First-principles data

- Mg3NiO4 (100) (Pm-3m): r²SCAN+U cation-site H2O adsorption energy -0.63 eV, cation-site NH3 adsorption energy -0.63 eV, adsorption energy difference (H2O minus NH3) at a metal or metalloid cation site -0.01 eV
- Lu4Hf3O12 (0001) (R-3): r²SCAN cation-site H2O adsorption energy -0.94 eV, cation-site CO adsorption energy -0.43 eV, adsorption energy difference (CO minus H2O) at a metal or metalloid cation site 0.51 eV
- SrZrO3 (001) (Pnma): r²SCAN (remark: with the H2O split) cation-site H2O adsorption energy -1.96 eV, adsorption energy difference (CO minus H2O) at a metal or metalloid cation site 1.54 eV
- AgCdAsO4 (Fdd2), (010) surface: r²SCAN cation-site H2O adsorption energy -0.54 eV, cation-site NH3 adsorption energy -0.89 eV, adsorption energy difference (H2O minus NH3) at a metal or metalloid cation site 0.35 eV
- Mg8V5O16 (P1), (112) surface, on: cation, u: V 3: r²SCAN+U with 3 eV on V (remark: with the H2O split) cation-site H2O adsorption energy -1.07 eV, adsorption energy difference (CO minus H2O) at a metal or metalloid cation site 0.52 eV
- tetragonal Sr2NiMoO6 (100), on: cation: r²SCAN (remark: with the H2O split) cation-site H2O adsorption energy -2.13 eV
- NaNd(SO4)2 (P-1), (001) surface: r²SCAN cation-site H2O adsorption energy -0.96 eV, cation-site NH3 adsorption energy -1.13 eV, adsorption energy difference (H2O minus NH3) at a metal or metalloid cation site 0.17 eV
- TlCrO3 (121) (Pnma): r²SCAN+U (remark: with the H2O split) cation-site H2O adsorption energy -1.58 eV, adsorption energy difference (H2O minus NH3) at a metal or metalloid cation site -0.08 eV
- Y6WO12 (0001) (R-3): r²SCAN (remark: with the H2O split) cation-site H2O adsorption energy -1.40 eV, adsorption energy difference (H2O minus NH3) at a metal or metalloid cation site -0.64 eV
- PrVO3 (010) (P21/c), on: cation: r²SCAN+U (remark: with the H2O split) cation-site H2O adsorption energy -1.94 eV
- Pb2O3 (100) (P21/c): r²SCAN cation-site H2O adsorption energy -0.77 eV, cation-site NH3 adsorption energy -0.66 eV, adsorption energy difference (H2O minus NH3) at a metal or metalloid cation site -0.11 eV
- BaSb2O6 (0001) (P-31m): r²SCAN cation-site H2O adsorption energy -1.03 eV, cation-site NH3 adsorption energy -0.84 eV, adsorption energy difference (H2O minus NH3) at a metal or metalloid cation site -0.20 eV